Computed values

Rb7GdFe6O2(PO4)8 [P-1] / r2SCAN+U / magnetic moment 0.12 μ_B/atom